[transition-state theory on optB88-vdW//r2SCAN+rVV10] amorphous Si3N4, surface groups: 4.3 NH2/nm² + 4.3 NH/nm², reaction [C5HF6O2]* + Mo(CO)6 → [C5HF6O2]Mo(CO)5* + CO at a full inhibitor layer of hexafluoroacetylacetone (enol) (bound by Hhfac + NH2* → C5HO2F6* + NH3; 1.7 per nm²), less one molecule per cell,, 1.16 nm² supercell, gas pressure 10 Pa (remark: not checked against measurements; its edge-sharing tetrahedra may be unusually reactive; one patch of a glass that a learned potential made; the slab has a lower form; with estimated vibrations): log10 of the net rate per site in s⁻¹, ignoring competing reactions (150 °C) = -7.5, log10 of the net rate per site in s⁻¹, ignoring competing reactions (250 °C) = -6.0, log10 of the net rate per site in s⁻¹, ignoring competing reactions (350 °C) = -4.9
[RPBE at r2SCAN's lattice] wurtzite AlN (P63mc), vacancy of N next to interstitial H, charge 0, Cs symmetry, local vibrational mode: the 2nd highest of 3, a bend or wag of H across its bonds to Al and Al: harmonic wavenumber = 1135 cm-1
[PBE0-D3(BJ)//ωB97X-D3(BJ)] gas-phase DEA reaction MoSCl3 + e⁻ → MoCl3⁻ + S (remark: not checked against measurements): thermochemical threshold energy at 0 K = 1.56 eV
[transition-state theory on rev-vdW-DF2//r2SCAN+rVV10] methylated a-SiO2 (SiOCH model) with 2.8 Si-CH3 and 1.4 OH per nm², bis(ethylcyclopentadienyl)ruthenium adsorbed on a full inhibitor layer of (dimethylamino)trimethylsilane (bound by SiMe3(NMe2) + H* → SiC3H9* + C2H7N; 0.7 per nm²), 1.45 nm² supercell, gas pressure 10 Pa (remark: not checked against measurements; one patch of a glass that a learned potential made; the slab may have a lower form; with estimated vibrations): log10 of the equilibrium fractional coverage by the intact molecule, ignoring reactions (250 °C) = -8.8
[r²SCAN] amorphous InGaZnO4, O atom (bonded to 1 In and 3 Zn; 3.48 Å from the defect) at an O vacancy holding one H (charge -1; as H on metal; the missing O was bonded to 1 Ga and 2 Zn; nearest metals Zn at 1.9 Å, Ga at 2.0 Å, Zn at 2.1 Å, Ga at 2.6 Å and Zn at 2.9 Å) (remark: such values missed their lab check; a learned potential made the glass; metals trap two of the electrons, and in HSE06 such forms are almost never as stable as charge +1; includes a lasting rearrangement of the glass; the sign means little, as η is near 1): quadrupole coupling C_Q of ¹⁷O = 3.27 MHz, field-gradient asymmetry η = 0.95
[a mean-field microkinetic model on r2SCAN+rVV10//rev-vdW-DF2 (worse than guessing on published processes)] thermal ALD of Ir on Ir(211) using CpIr(COD) and H2O, doses: 10 Pa for 2 s then 100 Pa for 10 s, with 5 s purges, cod: 1,5-cyclooctadiene (remark: this model missed its lab check; every site acts as a step edge in the model; the model has no sink for the precursor's carbon, so any that stays limits growth; no sign that the precursor is stable): highest temperature of the ALD window (scanned from 50 to 400 °C) = 400 °C
[DLPNO-CCSD(T)/CBS//B3LYP-D4 plus ωB97M-V/SMD solvation with no outer waters and a literature proton hydration energy] the aqueous equilibrium [VOF3(HF)(H2O)] ⇌ [VOF4(H2O)]⁻ + H⁺ (remark: the same calculation in ωB97M-V/SMD missed its lab check; the method's mean absolute error on like measurements is 4.4 log units): pKa at 25 °C = -8.7
[r2SCAN+rVV10//rev-vdW-DF2] V3P (P4_2/n) (remark: not checked against measurements): harmonic free energy of formation at 200 °C (from solid V and black phosphorus) = -0.712 eV/atom, harmonic free energy of formation at 300 °C (from solid V and black phosphorus) = -0.704 eV/atom, harmonic free energy of formation at 400 °C (from solid V and black phosphorus) = -0.696 eV/atom
[rev-vdW-DF2] Ru(CH2C(CH)CH2)(CO)3 adsorbed on Ru(10-11): shortest bond from adsorbate Ru to surface Ru = 2.65 Å, shortest bond from adsorbate C to surface Ru = 2.00 Å, shortest bond from adsorbate O to surface Ru = 2.14 Å, longest Ru-C bond length within the adsorbate = 2.13 Å, longest C-C bond length within the adsorbate = 1.47 Å, longest C-O bond length within the adsorbate = 1.25 Å
[HSE] O adatom on free-standing monolayer GaTe (remark: the same atoms are lower as another defect; not checked against measurements): formation energy when neutral (from O2 gas) = -0.54 eV
[scalar-relativistic LDA] neutral Ge atom interacting with a neutral Bi atom in vacuum, lowest electronic state obtained, classical binary collision, repulsive part of the potential only, energy in the centre-of-mass frame (remark: not checked against measurements): momentum-transfer cross section (at 100 eV) = 4.92 Å², momentum-transfer cross section (at 300 eV) = 3.22 Å², momentum-transfer cross section (at 1000 eV) = 1.85 Å², momentum-transfer cross section (at 3000 eV) = 1.02 Å²
[PBE0-D3(BJ)/SMD//B3LYP-D4] Si-Cl cleavage by OH⁻(aq) in SiH3-Cl, 3 more waters included explicitly, 1 mol dm⁻³ etchant, proceeds directly with no adduct (remark: this method missed its lab check; no saddle was found, so a constrained structure stands in for it; in ωB97M-V/SMD it lies below a neighboring minimum, so is no barrier from that side): Gibbs energy of the transition state relative to the separated reactants (Si-O forms, Si-Cl breaks and H transfer, 25 °C) = 30.8 kJ/mol